First-principles data

formula & space group & theory & result \\
\hline
Ti$_{3}$Br$_{2}$Cl$_{4}$ & No. 1 & HSE06+D3 & average distance d$_{avg}$ from Br to the 3 nearest atoms 2.578 angstrom \\
Mg$_{2}$Ac$_{2}$Ge$_{2}$IBr & No. 10 & rev-vdW-DF2 & average distance d$_{avg}$ from Br to the 3 nearest atoms 3.208 angstrom; average distance d$_{avg}$ from I to the 3 nearest atoms 3.424 angstrom \\